Simulation summary

ZrHfO₄ (#7), Sb-on-Hf substitution, polar orthorhombic phase, Hf and Zr in alternate (001) planes, charge -2, spin 1/2, about C1 symmetry, nucleus: Zr with 7 O at 2.13 to 2.35 Å, with the most spin by DD-PBE0 on HSE06 geometries (remark: hardly checked against measurements for such a metal; this charge is never the stable one; a lower, rearranged state exists; the orbital term is left out, and may be large; the isotropic part lacks core polarization) → ⁹¹Zr anisotropic hyperfine coupling constant b (A∥ = a + 2b) -8.61 MHz
monoclinic ZrO₂ (#14), As-on-O substitution, charge +2, spin 1/2, on the O site with 3 Zr at a mean 2.09 Å, about C1 symmetry, nucleus: Zr with 6 O at 2.03 to 2.34 Å and 1 As at 2.86 Å, 2.86 Å from the atom with the most spin by PBEsol on HSE06 geometries (remark: this charge is never the stable one; the isotropic part lacks core polarization) → ⁹¹Zr anisotropic hyperfine coupling constant b (A∥ = a + 2b) -10.0 MHz